Simulation summary

1. HgCd2Te2Se [Cmc21], (110) surface, ending in HgCdTeSe over Cd, from the bulk band edges: r2SCAN+rVV10 E_vac − E_CBM 4.87 eV
2. ZrVO4 [C2/m], (010) surface plane, terminated by ZrVO4 over ZrVO4, from the bulk band edges: r2SCAN+U E_vac − E_CBM 4.02 eV
3. monoclinic ZrO2 [P21/c], Ca on Zr's site next to Y on Zr's site: r2SCAN metastable E(2−/3−) - E_VBM 0.48 eV
4. MgCdSi2P4 [I-4], In_{Cd} defect, in the growth that favours it most: r2SCAN with HSE06 band edges formation energy for E_F in the middle of the band gap -0.12 eV